Simulation summary

When an atomically thin sheet of SSb2Sc2Se4Te is calculated with DFT (PBE) (remark: doubtful: it includes the strain energy of another functional's geometry), the mixing energy relative to isostructural ScSbSe2Te and ScSbSe2S sheets is -2.264 meV atom⁻¹.
When a sheet of Sc4Sb4Se8TeS3 is calculated with PET-MAD-S 1.6+D3(BJ) (machine-learned potential) (remark: doubtful: the cell and its end members may not have kept one structure), the mixing energy relative to isostructural ScSbSe2Te and ScSbSe2S sheets is -4.233 meV atom⁻¹.